## tetragonal Si5CGe4 in I-4m2
HSE03 results
min. optical phonon freq. at Γ (imag. as negative): 82.91 cm-1

## LaLuCu2O2Se2 in P4mm
GGA-PBEsol results
min. optical phonon freq. at Γ (imag. as negative): 54.52 cm-1

## SrPdPt2O6 in Cmmm
SevenNet-0 (machine-learned potential) results
min. optical phonon freq. at Γ (imag. as negative): 79.86 cm-1

## B2 PdCu in Pm-3m, -1.5% equibiaxial strain in (111), other strain components zero
LDA results
min. optical phonon freq. at Γ (imag. as negative): 235.7 cm-1

## L12 TiPd3, +3% axial strain along [111] at fixed cross-section
HSE06 results
min. optical phonon freq. at Γ (imag. as negative): 87.64 cm-1

## monoclinic NaLiSrBr4 in Cm, P = 2 GPa
GGA-PBEsol results
min. optical phonon freq. at Γ (imag. as negative): 37.58 cm-1

## orthorhombic PF3 in Ama2, P = 0.5 GPa
LDA results
min. optical phonon freq. at Γ (imag. as negative): 48.57 cm-1

## orthorhombic CeIrPt in Imma
SevenNet-l3i5 (machine-learned potential) results
min. optical phonon freq. at Γ (imag. as negative): 28.37 cm-1

## tetragonal VW2 in I4/mmm, strained +3% in shear between [001] and [110]
MACE-MPA-0 (machine-learned potential) results
min. optical phonon freq. at Γ (imag. as negative): 154.8 cm-1

## CaSc2B2O7 in R32, at 2 GPa
r²SCAN results
min. optical phonon freq. at Γ (imag. as negative): -39.67 cm-1
direction-averaged optical dielectric constant: 2.699
mean long-wavelength refractive index: 1.643
birefringence Δn (ne − no): 0.016

## cubic MnIr2Al in Fm-3m, same cell size and shape as MnCo2Al
vdW-DF2 results
min. optical phonon freq. at Γ (imag. as negative): 203.3 cm-1

## NaCl-type SrO, strained +2.4% in shear between [001] and [110]
N12 results
min. optical phonon freq. at Γ (imag. as negative): 199.4 cm-1